Simulation summary

SiGe$_{2}$P$_{4}$ (Fd-3m, No. 227) by MACE-MPA-0 (machine-learned potential) → energy of mixing from Ge3P4 and Si3P4 in the Fd-3m structure 34.90 meV/atom, Poisson's ratio (Hill average) 0.386, longitudinal speed of sound in a polycrystal 5.424 km/s, transverse speed of sound in a polycrystal 2.335 km/s, elastic Debye temperature 294.2 K